{"compound": "amorphous HfO2 film surface with an areal OH density of 6.7/nm²", "system": "(cyclopentadienyl)tris(dimethylamido)hafnium adsorbed on a full inhibitor layer of benzotriazole (bound by benzotriazole + OH* → C6H4N3* + H2O; 4.2 per nm²), less one molecule per cell,, 1.19 nm² cell", "method": "transition-state theory on r2SCAN+rVV10", "remark": "not checked against measurements; one patch of a glass that a learned potential made; with estimated vibrations", "log10 of the prefactor of molecular desorption in s⁻¹ (250 °C)": 19.1}